DFT results

DFT (r2SCAN) predicts that a recoiling O atom in HfO2 (monoclinic baddeleyite structure, axes a < b < c, β = 99°, bonded to 4 Hf, 192-atom cell at 0 K, kicked along [0.99 -1 -0.94], 71° from pointing at a bonded neighbour, on a line that passes 0.1 Å from the O atom 3.6 Å ahead, one trajectory after a recoil of 14.3 eV) (remark: not checked against measurements) has an E_stored (relaxed defect configuration) of 5.01 eV.